Computed values

* rhombohedral Mg3Ni4V (No. 166), uniaxial [11-20] strain of -2.4%, laterally clamped: BEEF-vdW density of states within about 0.2 eV of the Fermi energy 0.802 states/eV per atom
* monoclinic C24H28N2O4 (No. 15), under an applied pressure of 3 GPa: HSE06+D3(BJ) theoretical electronic band gap 2.06 eV
* trigonal ordered LuIn0.5Ga0.5CO (No. 156): SevenNet-0+D3(BJ) (machine-learned potential) (remark: without LO-TO splitting) top zone-centre optical mode 562 cm^-1
* orthorhombic Mo3Ni5 (No. 25): r²SCAN density of states within about 0.2 eV of the Fermi energy 1.102 states/eV per atom
* zircon-type BiO4V: GGA-PBEsol harmonic mean of the directional hole effective masses 0.756 m_0, GH 37.11 GPa, aggregate Young's modulus Y (VRH) 101.1 GPa, C11 202.0 GPa, C12 44.88 GPa
* tetragonal Ba2NiP2 (No. 139): GGA-PBEsol formation energy from the elements -0.61 eV/atom
* monoclinic Cd3Fe2Y4 (No. 10), lattice parameters set to Mg3Y4Fe2 values: r²SCAN longitudinal sound velocity vl (polycrystalline) 3.525 km/s, aggregate shear-wave velocity VS 1.962 km/s, Debye temperature from elastic wave velocities 223.2 K
* tetragonal InPPd2Zr2 (No. 122), (100)-plane biaxial strain: +2.25%: HSE strong-absorption edge at α = 10 × 10⁴ cm⁻¹ 1.364 eV, spectral reflectance at 589 nm 50.14 %, refractive index at 589 nm 4.836, optical constant k at λ = 589 nm 2.177, refractive index at 193 nm 1.905, optical constant k at λ = 193 nm 2.385
* tetragonal S4SnTi (No. 115): r²SCAN lattice parameter along the a axis 7.158 angstrom, lattice parameter c 10.22 angstrom, ρ 3.739 g/cm^3, average nearest-neighbor distance ⟨dNN⟩ 2.458 angstrom
* triclinic C52H46O4 (No. 2), under an applied pressure of 1 GPa: SG4 theoretical electronic band gap 1.78 eV
* rhombohedral C3NV2Zr2 (No. 166), lattice parameters set to Ti2V2C3N values: HSE density of states within about 0.2 eV of the Fermi energy 0.279 states/eV per atom, GH 233.8 GPa, aggregate Young's modulus Y (VRH) 605.1 GPa, C11 775.1 GPa, C12 250.8 GPa, C13 422.6 GPa
* monoclinic Ag4CoNi3 (No. 6): PET-OMat-S (machine-learned potential) K0 119 GPa
* orthorhombic C2N2S3 (No. 62), under an applied pressure of 4 GPa: HSE06+D3 theoretical electronic band gap 3.43 eV
* Fe3MnNi8 (C2/m): GGA-PBEsol density of states within about 0.4 eV of the Fermi energy 0.965 states/eV per atom, spin polarization near the Fermi level -38.58 %, largest local magnetic moment (spin contribution) 2.789 Bohr magnetons
* tetragonal GaIr2Ti (No. 139), uniaxial strain ∥ [001]: -1%: r²SCAN average lateral strain 0.335 %
* MoO3 (P63): mTASK CBM effective mass 0.99 m_0
* A-type Ce2O3, (11-20)-plane biaxial strain: -4.5%: SevenNet-l3i5 (machine-learned potential) energy relative to the unstrained structure 31.36 meV per atom, average of the two in-plane principal stresses (tension taken as positive) -7.400 GPa
* cubic PtSnZn (No. 216): r²SCAN C44 29.95 GPa, Poisson's ratio (Hill) 0.405, longitudinal sound velocity vl (polycrystalline) 3.788 km/s, aggregate shear-wave velocity VS 1.517 km/s, Debye temperature from elastic wave velocities 189.9 K
* orthorhombic Lu2S3 (No. 62), uniaxial [001] strain of +2%, laterally clamped: HSE theoretical electronic band gap 1.63 eV; vs measured: unstrained Lu2S3 (corundum, R-3c): band gap = 3.18 eV
* orthorhombic AgMgSc2 (No. 63): LAK density of states within about 0.2 eV of the Fermi energy 0.739 states/eV per atom
* trigonal ordered In0.625Ga0.375Se0.875S0.125 (No. 156): r2SCAN+D3(BJ) formation energy from the elements -0.65 eV/atom
* orthorhombic Au2Ni3PdTa2 (No. 72), ordering with Ibam symmetry, 25% of pairs unlike: r2SCAN+rVV10 theoretical electronic band gap 0.00 eV
* C15 Al2Pu: MACE-MPA-0 (machine-learned potential) (remark: not the ground state) formation energy from the elements -0.42 eV/atom; vs measured: formation enthalpy = -140 kJ/mol
* rhombohedral AgCo3In2Sn2 (No. 160): GGA-PBEsol formation energy from the elements 0.14 eV/atom